Calculated properties

HfO2(-111) (monoclinic, fluorinated, F coverage 18.3 nm⁻²), surface Hf atom (bonded to 4 F and 4 O; 2.2 Å below the adsorbate-free surface's top heavy atom; one of 2 alike) beside reacted SF4 (split into F3S (with no bond to the surface) and F (on Hf)), surface coverage 0.76 nm⁻²
functional: r2SCAN+rVV10
remark: the surface is metastable, as it has a lower form; other products may be lower
minimum bond distance r_min(Hf–F): 1.91 Å
largest bonded Hf–F distance: 2.25 Å
minimum bond distance r_min(Hf–O): 2.08 Å
largest bonded Hf–O distance: 2.30 Å

anatase titanium(IV) oxide [I4_1/amd, no. 141], Cr on the Ti site, total spin moment of 1 μB in the +3 charge state and 2 μB in the +2 charge state
functional: DD-r2SCAN
remark: the same atoms are lower as another defect; the spin is unsure; such values missed their lab check
Franck–Condon shift dFC in charge state +3, from the geometry of charge state +2: 0.92 eV
Huang–Rhys factor for lattice relaxation after the charge-state change +2 → +3, evaluated in charge state +3: 23
ħΩ (charge +3, +3/+2 configuration coordinate): 33 meV
Franck–Condon shift dFC in charge state +2, from the geometry of charge state +3: 1.19 eV
Huang–Rhys factor for lattice relaxation after the charge-state change +3 → +2, evaluated in charge state +2: 32
ħΩ (charge +2, +3/+2 configuration coordinate): 33 meV

an O vacancy in a stack of monoclinic ZrO2(010) between TiN(001) electrodes, 2.0 Å from the electrode's outer plane at interface 1, at a site bonded to 1 Ti + 2 Zr, 9.2×10¹³ per cm²
functional: DFT (PBEsol)
remark: one site in one model; not checked against measurements
scavenging energy to move this site's O into the electrode (negative if favourable) (on an inner site of the electrode's N in its middle plane, which is pushed towards the interface or into it): 7.19 eV

(101) surface of α-cristobalite SiO2 with 4.9 Q³ silanols/nm², band of the O-H stretch of weakly hydrogen-bonded OH bonded to Si (the higher in wavenumber of 2 such; 2 modes per cell) at the reacting site before the step O-H* + Si(nPr)Cl3 → O-Si(nPr)Cl2* + HCl, 1.6 nm² surface cell
functional: DFT (PBEsol)
remark: not checked against measurements
IIR per cell (E ⊥ surface): 3.4 km/mol

zircon (ZrSiO4), Si vacancy defect, charge 0, spin 1, about C1 symmetry, nucleus: Zr with 8 O at 2.03 to 2.46 Å, 3.39 Å from the atom with the most spin
functional: DD-PBE0 on HSE06 geometries
remark: a lower, rearranged state exists; the state is in doubt; the isotropic part lacks core polarization
⁹¹Zr anisotropic hyperfine coupling constant b (A∥ = a + 2b): -1.43 MHz

gallium mononitride (GaN), Li–Zn defect pair (Li(Ga)–Zn(Ga)), charge -1, spin 1, about Cs symmetry, nucleus: Ga with 4 N at 1.92 to 1.95 Å, 1.95 Å from the atom with the most spin
functional: DD-PBE0 on HSE06 geometries
remark: the isotropic part lacks core polarization
Fermi contact term for ⁶⁹Ga: -46.2 MHz
axial hyperfine coupling constant b of ⁶⁹Ga (with A∥ = a + 2b): 1.22 MHz

gaseous Mo(CNMe), name: (methyl isocyanide)molybdenum
functional: G0W0@ωB97X-D3(BJ)//ωB97X-D3(BJ)
remark: not checked against measurements; a ground state's spin is unsure
EB of occupied level 7 (numbered from the HOMO, degenerate levels grouped): 11.2 eV
EB of occupied level 8 (numbered from the HOMO, degenerate levels grouped): 11.3 eV
EB of occupied level 9 (numbered from the HOMO, degenerate levels grouped): 13.2 eV
EB of occupied level 10 (numbered from the HOMO, degenerate levels grouped): 14.9 eV
EB of occupied level 11 (numbered from the HOMO, degenerate levels grouped): 16.8 eV
EB of occupied level 12 (numbered from the HOMO, degenerate levels grouped): 22.7 eV

aqueous-phase HCl attack that cleaves the Ti–O bond of the Ti-silicate model cluster TiF3-OSi(OH)3, pathway with the new ligand coordinating to the metal first, 3 additional explicit waters, preformed etchant complex at 1 mol/L
functional: ωB97M-V/C-PCM//B3LYP-D4
remark: this method missed its lab check; includes the metal's uptake of water; the metal may hold too few waters; forms with a further bridge, which can be much lower, were left out
ΔGRC relative to isolated reactants (T = 25 °C): -44.6 kJ/mol
Gibbs energy of activation Δ‡G for TS1 measured from the isolated reactants (formation of the Ti-Cl bond, 25 °C): -8.2 kJ/mol
free energy of intermediate 1 (bond not yet cleaved, new ligand other than water bound to the metal) at 25 °C with respect to the separated reactants: -37.7 kJ/mol
Gibbs free energy of the second transition state (H transfer) relative to the separated reactants at 25 °C: -29.1 kJ/mol
Gibbs free energy of the second intermediate (bond intact, new non-water ligand on the metal) relative to the separated reactants at 25 °C: -41.2 kJ/mol
relative Gibbs energy of the post-reaction complex (25 °C, separated reactants as zero): -43.2 kJ/mol

the reaction HCOOH* → CHOH* + O* on Ir(111) precovered with 1.9 (Cp) per nm², 1.61 nm² cell
functional: RPBE//rev-vdW-DF2
remark: the layer has a lower arrangement that the search missed
reverse barrier height, Eb,rev, from products at infinite separation on the surface: 0.58 eV

distorted cubic TaN(100) without adsorbates, N atom (bonded to H, C and N, and to Ta of the surface) of intact adsorbed benzotriazole, surface coverage 0.65 nm⁻²
functional: r2SCAN ΔSCF on r2SCAN+rVV10 geometries
remark: not checked against measurements; the thin slab distorts; the surface is metastable, as it has a lower form; the slab is probably too thin, so it may be 0.4 eV off
core-level N 1s binding-energy shift (relative to N bonded to H, C and N in gaseous benzotriazole, after adding the adsorbate-free surface's work function): -2.88 eV
initial-state part of the N 1s shift (relative to N bonded to H, C and N in gaseous benzotriazole, after adding the adsorbate-free surface's work function): -0.25 eV
final-state (screening) part of the N 1s shift (relative to N bonded to H, C and N in gaseous benzotriazole, after adding the adsorbate-free surface's work function): -2.63 eV

aqueous species SiO2(C6H5O3)(OH)²⁻, tetrahedral, singlet, ligand bound by 1 phenolic O; ligand, in any protonation state: maltolate
functional: ωB97M-V/SMD//B3LYP-D4 with no outer waters
partial charge on Si from IAO population analysis: 1.77 e
intrinsic atomic orbital charge on the maltolate ligand: -0.64 e
partial charge on the hydroxide ligand from intrinsic atomic orbital analysis: -0.57 e
mean IAO partial charge per oxo oxygen: -1.28 e
charge of the most positive hydrogen atom in the intrinsic atomic orbital basis: 0.393 e

AlN(10-10) fully covered with Al–NH2 and N–H groups (one adsorbate per top-layer Al or N), band of the Al-N stretch of NH bonded to Al and Hf (one mode per cell) at the reacting site after the step N-H* + Hf(NMe2)4 → N-Hf(NMe2)3* + HNMe2, 0.9 nm² surface cell
functional: r2SCAN+rVV10
remark: noisy force constants; the product may have lower forms
harmonic vibrational frequency: 818 cm⁻¹

θ-aluminum(III) oxide, N–H defect pair (N(O)–H(i)), charge +1, spin 1/2, on the O site with 3 Al at a mean 1.79 Å, about C1 symmetry, nucleus: O with 3 Al at 1.75 to 1.87 Å, 2.9 Å from the atom with the most spin
functional: PBEsol on HSE06 geometries
remark: this charge is never the stable one
¹⁷O A_iso: -1.97 MHz
electron–nuclear dipolar coupling constant T for ¹⁷O (A∥ = A_iso + 2T): -4.80 MHz
nuclear quadrupole coupling constant of ¹⁷O: 3.37 MHz
integrated spin magnetization in the atom's Voronoi volume: 0.029 electrons

interstitial H near the interface of Al2O3 on cation-terminated In0.5Ga0.5As(001), 0.4 Å into the amorphous Al2O3 from interface 1, the upper cation-terminated (001) face of In0.5Ga0.5As against Al2O3, bonded to 1 O at charge +1, bonded to 1 In at charge -1
functional: hybrid DFT (HSE06)
remark: one site in one model; the H stays a proton, with its electrons on the stack's own atoms; a charge may be bound only by the small cell
net spin polarization N↑ − N↓ in charge state 0: 1 Bohr magnetons
H–O bond length, the shortest bond of the H atom, in charge state 0: 0.970 Å
atomic charge of H in the intrinsic atomic orbital basis, charge state 0: 0.38 e
maximum on-site spin moment from Hirshfeld partitioning, on In, charge state 0: 0.29 Bohr magnetons

zinc-blende CdTe [F-43m], Rh on Cd's site
functional: r2SCAN+rVV10
remark: this charge state isn't settled
shortest Rh–Te separation, defect charge +1: 2.61 Å
Rh off-site displacement, q = +1: 0.05 Å

bilayer of H-WSeTe (Se-W-Te from the bottom) with its upper layer shifted 7/12 of the cell's long diagonal from AbA AbA stacking, sites lettered from the bottom, anions in capitals, AbA BcB is at 1/3
functional: r2SCAN+rVV10
remark: not checked against measurements
energy difference ΔE with respect to the AbA BcB stacking order: 14.49 meV per unit cell
van der Waals gap (distance between facing atomic planes): 3.507 Å
electrostatic potential offset between vacuum plateaus (top minus bottom): 1424.9 mV

F-43m ZnTe with [Cu_Zn] = 1.1×10²¹ cm⁻³ (6.25% of Zn sites), ordered doping with neutral centers, lattice parameters constrained to undoped r2SCAN+rVV10 values, excluding spin-orbit coupling
functional: LAK on r2SCAN geometries
remark: not checked against measurements
unfolded spectral weight at the Fermi level: 66 %
Cu band character at EF: 20 %
projection of the pristine host band onto the atom the dopant replaces, at the Fermi surface: 1.2 %

Cu substituting for Mo at the coincidence interface of tetragonal MoSi2(110) with N-terminated wurtzite AlN(000-1), one solute atom per 0.71 nm², matched at 4:9 surface cells, rotated by 0.1°, AlN strained by -2.8% and -3.1%
functional: RPBE
remark: not checked against measurements; an idealized interface, with no sites tried inside the AlN
min E_seg vs. substitutional solute in bulk MoSi2 (E_seg < 0: segregation favored): -2.10 eV

bare (-111) surface of monoclinic ZrO2, reaction ZnEt2 → ZnEt* + Et* (dissociative adsorption), cell area 1.33 nm²
functional: r2SCAN+rVV10
newly formed Zn–O bond distance in the final state: 1.85 Å
newly formed C–Zr bond distance in the final state: 2.30 Å

Si₂Ge-back-bonded Ge dangling bond near the interface of SiO2 with strain-free Si0.5Ge0.5(001), 0.5 Å into the Si0.5Ge0.5 from interface 2, total charge 0, reaction: Ge-H + HF → Ge-F + H2
functional: DFT (r2SCAN)
remark: one path at one site in one model; not checked against measurements
ETS − EIS: 1.45 eV

β-Si3N4(0001) with 6.0 NH2 and 6.0 NH per nm², band of the antisymmetric N-H stretch of weakly hydrogen-bonded NH2 bonded to Si (one mode per cell) at the reacting site before the step N-H* + SiHCl3 → N-SiHCl2* + HCl, 1.5 nm² cell
functional: rev-vdW-DF2
mean internuclear distance r of the bonds taking part in the stretch: 1.021 Å

elemental silicon (Si), Zn–Co defect pair (Zn(Si)–Co(i)), charge 0, spin 1/2, about Cs symmetry, nucleus: Si with 3 Si at 2.33 to 2.35 Å, 1 Co at 2.59 Å and 1 Zn at 2.60 Å, 2.59 Å from the atom with the most spin
functional: PBEsol on HSE06 geometries
remark: the ground state is unsure; may be spin-contaminated
integrated spin magnetization in the atom's Voronoi volume: -0.054 electrons

rutile SnO2 [P42/mnm], Os on Sn's site, charge +1, spin 3/2, about D2h symmetry, nucleus: O with 1 Os at 1.98 Å and 2 Sn at 2.12 Å, 1.98 Å from the atom with the most spin, mean of 2 alike
functional: PBEsol on HSE06 geometries
¹⁷O A_iso: -0.24 MHz
electron–nuclear dipolar coupling constant T for ¹⁷O (A∥ = A_iso + 2T): -4.13 MHz
nuclear quadrupole coupling constant of ¹⁷O: 6.05 MHz
integrated spin magnetization in the atom's Voronoi volume: 0.126 electrons

gaseous Co(EtCp)(OH), name: (ethylcyclopentadienyl)(hydroxo)cobalt
functional: G0W0@ωB97X-D3(BJ)//ωB97X-D3(BJ)
remark: not checked against measurements
EB of occupied level 13 (numbered from the HOMO, degenerate levels grouped): 12.4 eV
EB of occupied level 14 (numbered from the HOMO, degenerate levels grouped): 12.4 eV
EB of occupied level 15 (numbered from the HOMO, degenerate levels grouped): 12.7 eV
EB of occupied level 16 (numbered from the HOMO, degenerate levels grouped): 13.0 eV
EB of occupied level 17 (numbered from the HOMO, degenerate levels grouped): 13.0 eV
EB of occupied level 18 (numbered from the HOMO, degenerate levels grouped): 13.0 eV